NiAs-type MoN (P63/mmc), +1.5% uniaxial strain along [1-100] by GGA-PBEsol -> DOS within ~0.2 eV of EF 0.468 states/eV per atom, Fermi-surface average of vF 6.909 10⁵ m/s, strain energy Es 3.228 meV per atom, uniaxial stress σ (positive in tension) 7.101 GPa
GeTiO4 (#65) by GGA-PBE -> density 5.022 g/cm³, average nearest-neighbor distance ⟨dNN⟩ 1.924 Å, cell length a 6.458 Å, cell parameter along the b axis 6.488 Å, cell length c 2.911 Å, average distance from the Ge site to its 6 nearest neighbors 1.920 Å